Relaxed structures from a DFT study of F on O's site next to Sr on Hf's site in HfZrO4 (Pc); polar orthorhombic phase, Hf and Zr in alternate (001) planes, on the O site with 2 Hf and 1 Zr at a mean 2.11 Å

They can include metastable forms, forms that only their symmetry keeps from distorting, and reference structures, such as a clean host or a free molecule. Many lattices were held, and may come from another functional. Learned potentials proposed many of the starting structures, and made any amorphous part.

A supercell with the defect (1 F, 23 Hf, 95 O, 1 Sr and 24 Zr atoms, net moment 1 μB), relaxed in HSE06:
144
Lattice="-5.2731 -10.1022 5.0861 -5.25 5.0511 -10.1482 5.2808 -5.0511 -10.1641" pbc="T T T"
Zr -0.128 -1.17 -17.829
O -1.301 -4.859 -16.497
O -1.375 0.179 -16.499
O -2.96 -2.782 -16.029
O -0.764 -2.238 -15.944
Hf -2.435 -6.218 -15.226
Hf 0.231 -3.964 -15.212
Hf -2.422 -1.047 -15.161
O -1.163 -4.896 -13.963
O -1.171 0.21 -13.965
O -3.836 -0.159 -13.944
O -3.737 -5.333 -13.847
O -4.557 -7.965 -13.387
O -1.878 -7.279 -13.408
O 0.72 -2.879 -13.437
O -1.896 -2.152 -13.407
O -4.463 -2.82 -13.122
Zr -2.775 -8.925 -12.692
Zr -0.145 -6.251 -12.668
Zr -5.4 -6.24 -12.667
Zr 2.504 -3.865 -12.706
Zr -0.141 -1.191 -12.682
Zr -2.781 1.208 -12.653
Zr -2.77 -3.864 -12.644
O -4.053 -10.316 -11.405
O -1.406 -9.924 -11.412
O -4.03 -5.249 -11.353
O 1.247 -5.234 -11.427
O -1.383 -4.881 -11.407
O 3.879 -4.862 -11.432
O -4.034 -0.179 -11.384
O -1.413 0.185 -11.412
O -3.328 -7.923 -10.86
O -5.979 -7.25 -10.853
O 1.921 -2.854 -10.904
O -0.701 -2.184 -10.866
O -3.346 2.199 -10.861
O -0.7 -7.231 -10.83
O -5.978 -2.178 -10.821
O -3.283 -2.906 -10.726
Hf -5.055 -8.915 -10.153
Hf 2.847 -6.232 -10.18
Hf 0.201 -3.858 -10.187
Hf -2.441 -11.288 -10.147
Hf 0.184 -8.933 -10.146
Hf -2.457 -6.223 -10.14
Hf -5.07 -3.873 -10.133
Hf -2.444 -1.171 -10.134
Hf -5.079 1.181 -10.139
O -3.826 -10.296 -8.89
O -1.188 -9.921 -8.908
O -3.822 -5.244 -8.851
O 1.438 -5.238 -8.913
O -6.453 -4.873 -8.866
O 4.076 -4.893 -8.919
O -1.201 -4.831 -8.925
O -3.83 -0.18 -8.876
O -6.455 0.168 -8.89
O -1.196 0.195 -8.896
O -1.908 -12.307 -8.384
O -4.552 -7.919 -8.354
O 3.389 -7.253 -8.42
O 0.701 -2.889 -8.352
O 0.724 -7.923 -8.272
O -7.195 -7.221 -8.323
O -1.895 -7.215 -8.328
O -4.575 -2.89 -8.299
O -7.198 -2.17 -8.328
O -1.927 -2.143 -8.305
O -4.552 2.173 -8.347
Zr 2.544 -8.974 -7.672
Zr -0.127 -6.15 -7.735
Zr -0.134 -11.274 -7.595
Zr -2.788 -8.933 -7.624
Zr -5.414 -6.233 -7.605
Zr -8.043 -3.861 -7.583
Zr 2.482 -3.868 -7.613
Zr -2.793 -3.843 -7.608
Zr -5.408 -1.19 -7.602
Zr -0.144 -1.177 -7.621
Zr -2.778 1.178 -7.609
O 1.416 -10.425 -6.443
O -1.516 -10.041 -6.421
O -1.421 -4.84 -6.358
O -4.079 -10.252 -6.331
O 1.2 -5.262 -6.326
O -9.301 -5.242 -6.323
O -4.059 -5.221 -6.308
O -6.667 -4.87 -6.321
O -3.992 -0.22 -6.328
O -1.387 0.194 -6.339
F -0.737 -7.035 -5.877
O -0.691 -12.297 -5.786
O -3.289 -7.887 -5.796
O -5.977 -7.248 -5.794
O -3.342 -2.87 -5.763
O 1.924 -2.878 -5.79
O -5.976 -2.191 -5.788
O -0.702 -2.182 -5.786
O -3.404 2.202 -5.805
O -8.581 -2.911 -5.726
Hf 0.193 -13.967 -5.071
Hf -2.459 -11.287 -5.061
Hf -5.083 -8.921 -5.068
Hf -7.706 -6.222 -5.065
Hf -2.538 -6.144 -5.052
Hf -5.105 -3.852 -5.055
Hf 0.165 -3.865 -5.072
Hf -2.427 -1.185 -5.078
Sr 0.176 -8.917 -5.046
O -3.877 -10.305 -3.817
O -9.102 -5.26 -3.802
O -3.846 -5.223 -3.792
O -6.465 -4.889 -3.804
O -1.226 -4.864 -3.829
O -3.819 -0.19 -3.815
O -1.189 0.175 -3.823
O -1.329 -10.049 -3.708
O -1.878 -7.269 -3.354
O -1.918 -12.371 -3.287
O -4.537 -7.913 -3.285
O -7.195 -7.24 -3.267
O -4.559 -2.876 -3.252
O 0.695 -2.867 -3.273
O -1.933 -2.169 -3.262
Zr -2.774 -8.95 -2.554
Zr -5.431 -6.249 -2.519
Zr -0.178 -6.231 -2.492
Zr -2.793 -3.846 -2.516
Zr -0.147 -1.171 -2.542
O -4.029 -10.294 -1.256
O -4.065 -5.226 -1.266
O -1.403 -9.905 -1.215
O -1.434 -4.868 -1.249
O -3.363 -7.902 -0.736
O -6.006 -7.263 -0.727
O -3.364 -2.855 -0.706
O -0.722 -2.203 -0.747
Hf -2.451 -11.275 0.016
Hf -5.077 -8.926 0.011
Hf -2.472 -6.245 0.006
O -3.849 -5.212 1.216
O -3.831 -10.274 1.269
O -4.563 -7.921 1.814
